EuCO3 in Pnma | r²SCAN | effective DOS N$_v$ (T = 300 K): 2.5e+21 cm⁻³ | ΔE to next VB (same spin): 0.00 eV
Sr2HoMoO6 in P21/c | r²SCAN+U | effective DOS N$_v$ (T = 300 K): 2.3e+20 cm⁻³ | ΔE to next VB (same spin): 0.00 eV | energy offset to the valence-band maximum of the other spin channel: 1.82 eV
KYb(NH$_2$)$_4$ in C2/c, monoclinic | r²SCAN | effective DOS N$_v$ (T = 300 K): 6e+20 cm⁻³ | ΔE to next VB (same spin): 0.00 eV | energy offset to the valence-band maximum of the other spin channel: 0.16 eV
RbMgVCl$_6$ in C2, monoclinic | r²SCAN+U+rVV10 | effective DOS N$_v$ (T = 300 K): 9.3e+20 cm⁻³ | ΔE to next VB (same spin): 0.00 eV | energy offset to the valence-band maximum of the other spin channel: 1.01 eV
Am$_2$O$_2$(CO$_3$) in Cmcm, orthorhombic | r²SCAN | effective DOS N$_v$ (T = 300 K): 4.6e+20 cm⁻³ | ΔE to next VB (same spin): 0.00 eV | energy offset to the valence-band maximum of the other spin channel: 2.43 eV
RbPu$_2$SbS$_8$ in Cm, monoclinic | r²SCAN+rVV10 | effective DOS N$_v$ (T = 300 K): 4.6e+19 cm⁻³ | ΔE to next VB (same spin): 0.16 eV | energy offset to the valence-band maximum of the other spin channel: 0.42 eV
RbEuMo$_2$O$_8$ in P4/nnc, tetragonal | r²SCAN | effective DOS N$_v$ (T = 300 K): 4.4e+20 cm⁻³ | ΔE to next VB (same spin): 0.00 eV | energy offset to the valence-band maximum of the other spin channel: 0.13 eV
TiVF$_6$ in Fm$\bar{3}$m, cubic | r²SCAN+U | effective DOS N$_v$ (T = 300 K): 2.4e+21 cm⁻³ | ΔE to next VB (same spin): 0.00 eV
CaMg$_{30}$CrO$_{32}$ in P4/mmm, tetragonal | r²SCAN+U | effective DOS N$_v$ (T = 300 K): 6.2e+20 cm⁻³ | ΔE to next VB (same spin): 1.69 eV
LuCm(PO$_4$)$_2$ in I$\bar{4}$m2, tetragonal | r²SCAN | effective DOS N$_v$ (T = 300 K): 6.8e+20 cm⁻³ | ΔE to next VB (same spin): 0.00 eV | energy offset to the valence-band maximum of the other spin channel: 0.97 eV
CuAm$_2$(SO$_4$)$_2$(TeO$_3$)$_2$ in P$\bar{1}$, triclinic | r²SCAN | effective DOS N$_v$ (T = 300 K): 8.2e+20 cm⁻³ | ΔE to next VB (same spin): 0.05 eV | energy offset to the valence-band maximum of the other spin channel: 0.86 eV
Na$_2$CaNpO$_4$ in P2/m, monoclinic | r²SCAN | effective DOS N$_v$ (T = 300 K): 4.7e+20 cm⁻³ | ΔE to next VB (same spin): 0.07 eV | energy offset to the valence-band maximum of the other spin channel: 2.33 eV